[r²SCAN+rVV10] RbPSe₂S (space group Immm, no. 71), at 300 K: cubic anharmonicity of the forces at classical thermal amplitudes as a percentage of the harmonic term = 19, 100 × τ_4ph⁻¹/τ_total⁻¹ for heat-carrying modes = 32, coherence contribution to lattice thermal conductivity in percent = 24